* Ti3SnO8 (space group Immm, no. 71), oxygen vacancy, 4i site at (0, 0, 0.31), under the growth conditions most favorable for the defect: r2SCAN with HSE06 band edges (remark: further charges may be stable; By its imaginary polar vibration the perfect crystal would distort at 0 K, and these numbers are for the undistorted form) formation energy with Fermi level in mid gap -0.55 eV
* laurionite (lead hydroxide chloride), (100)-oriented surface, PbH termination above O, from the bulk band edges: r2SCAN ionization energy 5.65 eV
* Ni3Cu (space group Pm-3m, no. 221), Cu/Ni site exchange, charge: 0: r2SCAN energy to exchange two nearby atoms -0.13 eV
* (VxNb1−x)2O5 (x = 0.25) (space group C2/c, no. 15), configurationally random alloy: r2SCAN volume 11.6 Å³/atom
* RbZnBe3F9 (space group P-6c2, no. 188), interstitial hydrogen, defect formation energy minimized over growth conditions: r2SCAN with HSE06 band edges (remark: further charges may be stable) formation energy with Fermi level in mid gap 1.66 eV
* Mg2ZrO4 (space group C2/m, no. 12), (11-1)-oriented surface, O termination above O and Mg, from the bulk band edges: r2SCAN electron affinity 1.82 eV
* KSmS2 (space group R-3m, no. 166), (10-14)-oriented surface, S termination above KSm: r2SCAN+rVV10 surface energy 0.55 J/m2
* AgCuZnSnS4 (space group I-42m, no. 121), configurationally random alloy: HSE06 theoretical band gap 1.13 eV; vs experiment: undoped AgCuZnSnS4 (phase not stated): band gap = 1.4 eV
* LuYO3 (space group C2, no. 5), (11-1)-oriented surface, LuO3 termination above Lu2YO3, from the bulk band edges: r2SCAN ionization energy 5.24 eV
* Au2O(SeO3)2 (space group Pba2, no. 32), oxygen vacancy, position 2a, x/a = 0, y/b = 0, z/c = 0.69: DD-RSH-CAM transition level above valence band (0/-1) 2.82 eV, transition level below conduction band (0/-1) 1.34 eV, transition level above valence band (-1/-2) 3.97 eV, transition level below conduction band (-1/-2) 0.19 eV
* zinc-blende SiGe (space group F-43m), C on Si's site next to Ga on Si's site, an ordered alloy: HSE06 (remark: C_Si–Ga_Si(-1) can rearrange into a lower defect; C_Si(0) can rearrange into a lower defect) binding energy (positive if they attract) (Fermi level at the valence band's top) 0.04 eV, binding energy (positive if they attract) (Fermi level at mid-gap) 0.04 eV, binding energy (positive if they attract) (Fermi level at the conduction band's bottom) 0.04 eV, binding energy (positive if they attract) (between neutral defects) 0.04 eV
* UH12C8O6 (space group P-1, no. 2), (001)-oriented surface, half a plane of U termination above O: r2SCAN+rVV10 filled surface states above valence top 0.39 eV, empty surface states below conduction bottom 0.50 eV, tensile surface stress averaged over directions -0.3 N/m
* Cu2Al2Te3Se (space group C2, no. 5), magnesium-for-aluminum substitution: HSE06 transition level above valence band (0/-1) 0.06 eV, transition level below conduction band (0/-1) 1.99 eV
* orthorhombic perovskite strontium hafnate (space group Pnma, no. 62), neutral hafnium vacancy, Hf-rich growth conditions: r2SCAN formation energy 16.72 eV
* Ca4GeN4 (space group P-1), (001) surface, ending in Ca over CaN, from the bulk band edges: r2SCAN ionization energy 2.52 eV
* Sr2ZnS3 (space group Pnma, no. 62), small electron polaron: r2SCAN (remark: no self-trapped carrier was found) trapping energy 0.00 eV
* LaxY1−xNbO4 (x = 0.65) (space group C2/c, no. 15), configurationally random alloy: HSE06 theoretical band gap with spin-orbit coupling 5.31 eV, theoretical least direct gap 5.39 eV, theoretical gap bowing 0.07 eV
* α-aluminium oxide (space group R-3c, no. 167), defect pair of a chlorine-for-oxygen substitution and an oxygen vacancy: r2SCAN binding energy (positive if they attract) (Cl_O(+1) + v_O(+2) → Cl_O–v_O(+3)) -0.37 eV, binding energy (positive if they attract) (Cl_O(+1) + v_O(+1) → Cl_O–v_O(+2)) -0.22 eV, binding energy (positive if they attract) (Cl_O(+1) + v_O(0) → Cl_O–v_O(+1)) 0.29 eV, binding energy (positive if they attract) (Cl_O(+1) + v_O(-1) → Cl_O–v_O(0)) 1.57 eV
* BaAl(BO3)F2 (BABF) (space group P-62c, no. 190), silicon-for-boron substitution, defect formation energy minimized over growth conditions: r2SCAN with HSE06 band edges formation energy with Fermi level in mid gap 0.72 eV
* double perovskite Cs2NaScF6, oxygen-for-fluorine substitution: HSE06 transition level above valence band (+2/+1) 0.09 eV, transition level below conduction band (+2/+1) 9.35 eV, transition level above valence band (+1/0) 1.83 eV, transition level below conduction band (+1/0) 7.61 eV, transition level above valence band (0/-1) 4.71 eV, transition level below conduction band (0/-1) 4.74 eV
* Sr3Sc2O6 (space group I4/mmm), interstitial H: HSE06 transition level above valence band (+1/-1) 2.42 eV, transition level below conduction band (+1/-1) 1.62 eV
* stannite Cu2HgGeS4 (space group I-42m, no. 121), antisite germanium on the copper sublattice: r2SCAN with HSE06 band edges (remark: further charges may be stable) zero phonon line (electron capture at charge +2) 0.75 eV, relaxation energy (electron capture at charge +2) 0.34 eV, mean phonon energy (electron capture at charge +2) 32 meV, lower bound on the Huang Rhys factor (electron capture at charge +2) 10.5, classical barrier to nonradiative capture (electron capture at charge +2) 0.13 eV, emission peak if radiative (electron capture at charge +2) 0.41 eV
* HfZr4TiSi4 (space group P4/m, no. 83), (110)-oriented surface, half a plane of Si termination above Zr and, on the other side, half a plane of Si termination above Zr2Si2: r2SCAN mean surface energy 2.24 J/m², mean tensile surface stress averaged over directions 1.8 N/m
* Mg5CdO6 (space group C2/m), Cd vacancy: r2SCAN with HSE06 band edges (remark: further charges may be stable) transition level above valence band (-1/-2) 1.30 eV, transition level below conduction band (-1/-2) 3.25 eV